compound  system  functional  remark  result
SiOCH(CH3)2 adsorbed on Si/Ti-terminated C54-TiSi2(131) (axes a < b < c)  -  rev-vdW-DF2  this method missed its lab check  formation energy (gas-phase reference states: CH4, H2O, SiH4, H2) -0.22 eV
clean ruthenium (0001) surface  ordered monolayer of the amine C6H7N (R-NH2 → RNH2*, R = phenyl), grafting density 3.17 molecules/nm², 1 per simulation cell  optB88-vdW on rev-vdW-DF2 geometries  not checked against measurements  reaction energy per molecule relative to the uncoated surface and gas-phase molecules (negative = favorable) -1.45 eV
second intermediate along the reaction coordinate for Al–O cleavage by HF2⁻ in water (Al2O3 modeled as an AlF2(H2O)-OAl(OH)2(H2O) cluster)  3 further explicit waters, etchant at 1 mol/L, a path on which the metal first binds the new group; at this point: with the bond whole and a new group other than water on the metal  B3LYP-D4/C-PCM  -  Al–O distance to the leaving group 1.983 Å
amorphous 5:1:3 indium-gallium-zinc oxide  O atom (bonded to 3 In and 1 Zn; 3.23 Å from the defect) at interstitial H (charge -1; as H on metal; nearest metals Zn at 1.7 Å, In at 1.9 Å, In at 2.9 Å, Zn at 3.1 Å and In at 3.5 Å)  r²SCAN  not checked against measurements; a learned potential made the glass; usually not the lowest form at this charge; includes a lasting rearrangement of the glass; without the cell's charged background, about 0.2 eV higher per unit of positive charge; with the core hole its sign may differ  initial-state O 1s core-level binding energy shift relative to the O average in the defect-free film 0.62 eV; ΔEB(O 1s, initial state) with respect to the same site in the defect-free cell 0.28 eV
gas-phase reaction AlH3(N(CH3)3) → AlH2(N(CH3)3) + H  -  r2SCAN+rVV10//PBE0-D3(BJ)  not checked against measurements  reaction enthalpy at 298 K 352.5 kJ mol⁻¹
gas-phase ion-pair formation e⁻ + AlH2Ph → AlHPh⁺ + H⁻ + e⁻  -  r2SCAN-D4//ωB97X-D3(BJ)  not checked against measurements  thermochemical threshold Eth(0 K) 9.36 eV
amorphous 5:1:6 indium-gallium-zinc oxide  O atom (bonded to 2 In, 1 Ga and 1 Zn at 1.82 to 2.45 Å), sample 4, generated by quenching, no defect introduced  r2SCAN with semicore states  such values missed their lab check; a learned potential made the glass  ¹⁷O quadrupolar coupling constant C_Q 4.05 MHz
Al2O3 (amorphous, 7.2 surface OH per nm²)  Cl atom (in C3H7Cl2Si; bonded to Si; one of 2 alike) of reacted Si(nPr)Cl3 (split into C3H7Cl2Si (on O) and Cl (with no bond to the surface)), θ = 0.90 nm⁻²  PBEsol ΔSCF on r2SCAN+rVV10 geometries  its lab check passed, but had no case like this; one small patch, and a learned potential made the glass; the surface is metastable, as it has a lower form; other products may be lower  EB(Cl 2p3/2) (adsorbate-free surface E_vac = 0, calibrated to one experimental line) 205.21 eV